Computed values

Al3Cu2Mn2Cr3Si8 (P4/mmm) was studied in DFT-r2SCAN, where its ρ equals 5.44 g/cm^3, its energy above the lowest-energy combination of other phases equals 10 meV per atom, its cohesive energy (E_coh) equals 4.31 eV atom⁻¹ and its total DOS at the Fermi energy equals 0.13 per eV per atom.